Simulation summary

Calculations on MnSO3 [R-3] with r2SCAN+U yield an average QTAIM atomic volume of Mn of 10.5 Å^3, an average QTAIM atomic volume of S of 12.6 Å^3 and an average QTAIM atomic volume of O of 13.9 Å^3. With r²SCAN, we obtain for sodium cerium rhodium selenide (Na3CeRh2Se6) [C2/m, No. 12] an average QTAIM atomic volume of Na of 9.8 Å^3, an average QTAIM atomic volume of Ce of 20.3 Å^3, an average QTAIM atomic volume of Rh of 16.0 Å^3 and an average QTAIM atomic volume of Se of 31.2 Å^3. With r2SCAN+rVV10, we obtain for C10H12N2O3 [P2_1, No. 4] an average QTAIM atomic volume of C of 9.5 Å^3, an average QTAIM atomic volume of H of 5.3 Å^3, an average QTAIM atomic volume of O of 18.0 Å^3 and an average QTAIM atomic volume of N of 13.8 Å^3. Calculations on Hf4Cr4Si7 [I4/mmm] with r²SCAN yield an average QTAIM atomic volume of Hf of 13.9 Å^3, an average QTAIM atomic volume of Cr of 11.1 Å^3 and an average QTAIM atomic volume of Si of 17.6 Å^3. Calculations on Sc8Cu2Ga [C2/m] with r²SCAN yield an average QTAIM atomic volume of Sc of 17.5 Å^3, an average QTAIM atomic volume of Cu of 25.2 Å^3 and an average QTAIM atomic volume of Ga of 32.4 Å^3. Calculations on RuSbPo [P2_1/c, No. 14] with r²SCAN yield an average QTAIM atomic volume of Ru of 19.0 Å^3, an average QTAIM atomic volume of Sb of 24.4 Å^3 and an average QTAIM atomic volume of Po of 27.5 Å^3. With r²SCAN, we obtain for Tb4CoCd intermetallic [F-43m, No. 216] an average QTAIM atomic volume of Tb of 23.1 Å^3, an average QTAIM atomic volume of Co of 26.3 Å^3 and an average QTAIM atomic volume of Cd of 30.8 Å^3. Calculations on bismuth aluminum molybdenum oxide (Bi3AlMo2O12) [C2/c, No. 15] with r²SCAN yield an average QTAIM atomic volume of Bi of 17.2 Å^3, an average QTAIM atomic volume of Al of 3.7 Å^3, an average QTAIM atomic volume of Mo of 9.9 Å^3 and an average QTAIM atomic volume of O of 14.1 Å^3. With r2SCAN+rVV10, we obtain for Y2SnAs [R-3m] an average QTAIM atomic volume of Y of 16.6 Å^3, an average QTAIM atomic volume of Sn of 40.8 Å^3 and an average QTAIM atomic volume of As of 33.0 Å^3. Calculations on La2Au4GaAl3 intermetallic [P-4m2, No. 115] with r²SCAN yield an average QTAIM atomic volume of La of 22.3 Å^3, an average QTAIM atomic volume of Au of 30.0 Å^3, an average QTAIM atomic volume of Ga of 16.1 Å^3 and an average QTAIM atomic volume of Al of 9.1 Å^3. With r2SCAN+rVV10, we obtain for K3Li3MgBr8 [R-3m] an average QTAIM atomic volume of K of 21.3 Å^3, an average QTAIM atomic volume of Li of 4.0 Å^3, an average QTAIM atomic volume of Mg of 6.1 Å^3 and an average QTAIM atomic volume of Br of 40.4 Å^3. With r2SCAN+U, we obtain for monoclinic BiMnO3 [C2/c, No. 15] an average QTAIM atomic volume of Bi of 18.0 Å^3, an average QTAIM atomic volume of Mn of 7.9 Å^3 and an average QTAIM atomic volume of O of 12.2 Å^3. With r2SCAN+U, we obtain for chromium zirconium tantalum oxide (CrZrTaO6) [P4_2nm, No. 102] an average QTAIM atomic volume of Cr of 7.9 Å^3, an average QTAIM atomic volume of Zr of 10.0 Å^3, an average QTAIM atomic volume of Ta of 9.0 Å^3 and an average QTAIM atomic volume of O of 12.8 Å^3. With r²SCAN, we obtain for TlClO4 [Pnma, No. 62] an average QTAIM atomic volume of Tl of 29.2 Å^3, an average QTAIM atomic volume of Cl of 5.4 Å^3 and an average QTAIM atomic volume of O of 16.2 Å^3. With r2SCAN+U, we obtain for rubidium cerium cobalt fluoride (RbCeCoF6) [Imma, No. 74] an average QTAIM atomic volume of Rb of 27.0 Å^3, an average QTAIM atomic volume of Ce of 17.6 Å^3, an average QTAIM atomic volume of Co of 9.7 Å^3 and an average QTAIM atomic volume of F of 15.5 Å^3. With r²SCAN, we obtain for Mg6AgAl2 intermetallic [P-62m, No. 189] an average QTAIM atomic volume of Mg of 7.9 Å^3, an average QTAIM atomic volume of Ag of 44.4 Å^3 and an average QTAIM atomic volume of Al of 44.4 Å^3. With r²SCAN, we obtain for Ba2Sr3Zn7 [P-62m] an average QTAIM atomic volume of Ba of 34.2 Å^3, an average QTAIM atomic volume of Sr of 23.6 Å^3 and an average QTAIM atomic volume of Zn of 32.4 Å^3. With r²SCAN, we obtain for NaBiWTeO8 [I-4, No. 82] an average QTAIM atomic volume of Na of 8.2 Å^3, an average QTAIM atomic volume of Bi of 16.3 Å^3, an average QTAIM atomic volume of W of 10.1 Å^3, an average QTAIM atomic volume of Te of 10.7 Å^3 and an average QTAIM atomic volume of O of 14.4 Å^3. With r²SCAN, we obtain for MgAg8Sn2 [Immm] an average QTAIM atomic volume of Mg of 6.1 Å^3, an average QTAIM atomic volume of Ag of 20.0 Å^3 and an average QTAIM atomic volume of Sn of 23.4 Å^3. With r²SCAN, we obtain for Ni3Pd4 intermetallic [C2/m, No. 12] an average QTAIM atomic volume of Ni of 11.0 Å^3 and an average QTAIM atomic volume of Pd of 15.0 Å^3. With r²SCAN, we obtain for lithium silicide (Li15Si4) [I-43d, No. 220] an average QTAIM atomic volume of Li of 4.0 Å^3 and an average QTAIM atomic volume of Si of 59.9 Å^3. Calculations on CaMg6Cu6 intermetallic [Immm, No. 71] with r²SCAN yield an average QTAIM atomic volume of Ca of 14.5 Å^3, an average QTAIM atomic volume of Mg of 7.8 Å^3 and an average QTAIM atomic volume of Cu of 26.0 Å^3. Calculations on Zr3Ni6Ga2 intermetallic [Im-3m, No. 229] with r²SCAN yield an average QTAIM atomic volume of Zr of 15.8 Å^3, an average QTAIM atomic volume of Ni of 12.8 Å^3 and an average QTAIM atomic volume of Ga of 15.4 Å^3. Calculations on cesium yttrium neptunium selenide (Cs4Y3NpSe8) [R-3m, No. 166] with r2SCAN+rVV10 yield an average QTAIM atomic volume of Cs of 37.1 Å^3, an average QTAIM atomic volume of Y of 15.6 Å^3, an average QTAIM atomic volume of Np of 22.2 Å^3 and an average QTAIM atomic volume of Se of 37.8 Å^3.